Calculated properties

* 4L WSe2 with the stacking sequence AbA-CaC-AcA-CaC, site letters run upward through the stack, cations lowercase and anions uppercase: r2SCAN+rVV10 (remark: not checked against measurements) share of the CBM partial charge density in layer 1 from the bottom 8 %, share of the CBM partial charge density in layer 2 from the bottom 33 %, share of the CBM partial charge density in layer 3 from the bottom 41 %, share of the CBM partial charge density in layer 4 from the bottom 18 %
* 4-layer stack of BN in Ab Ba Ac Ca stacking, site letters run upward through the stack, cations lowercase and anions uppercase: r2SCAN+rVV10 (remark: not checked against measurements) share of the CBM partial charge density in layer 1 from the bottom 5 %, share of the CBM partial charge density in layer 2 from the bottom 24 %, share of the CBM partial charge density in layer 3 from the bottom 45 %, share of the CBM partial charge density in layer 4 from the bottom 26 %
* 4-layer stack of H-MoTe2 in AbA CaC AcA CaC stacking, site letters run upward through the stack, cations lowercase and anions uppercase: r2SCAN+rVV10 (remark: not checked against measurements) share of the CBM partial charge density in layer 1 from the bottom 7 %, share of the CBM partial charge density in layer 2 from the bottom 33 %, share of the CBM partial charge density in layer 3 from the bottom 42 %, share of the CBM partial charge density in layer 4 from the bottom 18 %
* 4-layer MoS2 with mixed 3R/2H stacking (AbA BcB CbC AcA), site letters run upward through the stack, cations lowercase and anions uppercase: r2SCAN+rVV10 (remark: not checked against measurements) share of the CBM partial charge density in layer 1 from the bottom 50 %, share of the CBM partial charge density in layer 2 from the bottom 0.00 %, share of the CBM partial charge density in layer 3 from the bottom 0.00 %, share of the CBM partial charge density in layer 4 from the bottom 50 %
* 4-layer WS2 structure ordered AbA, BaB, AbA, BaB from bottom to top, site letters run upward through the stack, cations lowercase and anions uppercase: rev-vdW-DF2 with spin-orbit coupling (remark: not checked against measurements) share of the CBM partial charge density in layer 1 from the bottom 14 %, share of the CBM partial charge density in layer 2 from the bottom 36 %, share of the CBM partial charge density in layer 3 from the bottom 36 %, share of the CBM partial charge density in layer 4 from the bottom 14 %
* 4-layer stack of InSe in AbbA CaaC AccA CaaC stacking, site letters run upward through the stack, cations lowercase and anions uppercase: HSE06 on r2SCAN+rVV10 geometries (remark: not checked against measurements) share of the CBM partial charge density in layer 1 from the bottom 20 %, share of the CBM partial charge density in layer 2 from the bottom 31 %, share of the CBM partial charge density in layer 3 from the bottom 30 %, share of the CBM partial charge density in layer 4 from the bottom 19 %
* 4-layer MoSe2 structure ordered AbA, BaB, AbA, BaB from bottom to top, site letters run upward through the stack, cations lowercase and anions uppercase: r2SCAN+rVV10 (remark: not checked against measurements) share of the CBM partial charge density in layer 1 from the bottom 14 %, share of the CBM partial charge density in layer 2 from the bottom 36 %, share of the CBM partial charge density in layer 3 from the bottom 36 %, share of the CBM partial charge density in layer 4 from the bottom 14 %